| crystal | case | theory | remark | C 1s core-level shift relative to C bonded to H and 2 C in gas-phase pyridine, averaged over 3 such atoms [eV] | final-state (screening) part of the C 1s shift (relative to C bonded to H and 2 C in gaseous pyridine, a mean over 3 such atoms) [eV] |
|---|---|---|---|---|---|
| Si(100)-(2×1):F with F–Si–Si–F dimers | C atom (bonded to H and 2 C; one of 3 alike) of intact adsorbed pyridine, θ = 0.85 nm⁻² | r²SCAN ΔSCF on r²SCAN+rVV10 geometries | not checked against measurements; at best metastable, as a reacted form is lower; less sure, as electrons probably drifted into a level that the hole pulls down | 0.89 | -1.65 |